Task: estimate the r2SCAN+D3(BJ)-ATM result for monoclinic YAl3O6 in No. 15.
Answer: E_f -3.48 eV atom⁻¹

Task: estimate the r2SCAN result for CaTa3O8 in Cm.
Answer: E_f -3.07 eV atom⁻¹

Task: estimate the r2SCAN result for hexagonal TiPd2In in No. 194.
Answer: E_f -0.56 eV atom⁻¹

Q: What does PBEsol give for CoNi4 in I4/m?
A: The E_f is 0.00 eV atom⁻¹.

Q: What does N12 give for HfPd3Al2 in P-3m1 (remark: doubtful: it includes the strain energy of another functional's geometry)?
A: The E_f is -0.78 eV atom⁻¹.

Q: What does LDA give for Zr4NiCu in I422 (remark: doubtful: it includes the strain energy of another functional's geometry)?
A: The E_f is -0.22 eV atom⁻¹.

Task: estimate the r2SCAN+D3(BJ) result for rhombohedral TaSe2 in No. 166.
Answer: E_f -0.90 eV atom⁻¹

Q: What does HSE06 give for orthorhombic HfZrMoSi2 in No. 65?
A: The E_f is -0.87 eV atom⁻¹.